Ba4TeSe3 (Im-3m); WC (remark: doubtful: it includes the strain energy of another functional's geometry); energy of formation -1.83 eV per atom
MgBe2P2 (P-3m1); HSE; energy of formation -0.57 eV per atom
Cu2HgSnSe3S (Cm); HSE; energy of formation -0.39 eV per atom
delafossite CuGaO2; HSE (remark: doubtful: it includes the strain energy of another functional's geometry); energy of formation -1.43 eV per atom